DFT results

Formula & Symmetry & System & Functional & Strain energy [meV/atom] & Direction-averaged in-plane stress σ_ip (positive for tension) [GPa] \\
\hline
Bi1 Ge2 Sb3 Te8 & R3m & (0001) in-plane biaxial strain of -1.5% & rev-vdW-DF2 & 3.191 & -1.087 \\